- delta-Al3Pd2, Si(Pd) center, 1 in every 18 substituted: HISS density of states within about 0.4 eV of the Fermi energy 0.167 states/eV per atom
- Ru: PBEsol+SOC density of states within about 0.4 eV of the Fermi energy 0.824 states/eV per atom
- rhombohedral ScY3O (R-3m), C(O) center, 1 in every 7 substituted: DFT-PBEsol density of states within about 0.4 eV of the Fermi energy 1.185 states/eV per atom
- BaSrIr2O6 (P3m1): DFT-PBEsol density of states within about 0.4 eV of the Fermi energy 0.447 states/eV per atom
- orthorhombic Ni2Co4PdPt5 (Imm2): DFT-r2SCAN (remark: doubtful: the run may have ended in a false, metastable or unconverged electronic or spin state) density of states within about 0.4 eV of the Fermi energy 0.809 states/eV per atom
- trigonal Al6Ga2N7P (P3m1), Pb(Al) center (site 6 of 6), 1 in every 18 substituted: HISS density of states within about 0.4 eV of the Fermi energy 0.053 states/eV per atom
- TaIr (Pmma), Hf substituting for Ta (site 1 of 2), 1 in 12: MS-PBEl density of states within about 0.4 eV of the Fermi energy 0.765 states/eV per atom
- orthorhombic Al6Fe (Cmcm), Ga(Al) center (site 2 of 3), 1 in every 24 substituted: DFT-HSE06 density of states within about 0.4 eV of the Fermi energy 0.250 states/eV per atom